compound  symmetry  method  computed maximum gap around the Fermi energy [eV]  computed energy gap between occupied and unoccupied states [eV]
Mg2CdZnO4  P-4m2  DFT-HSE06  2.924  2.924
Hf2 Se10 Sn1 Zr2  P-3m1  r²SCAN+D3(BJ)  0.687  0.687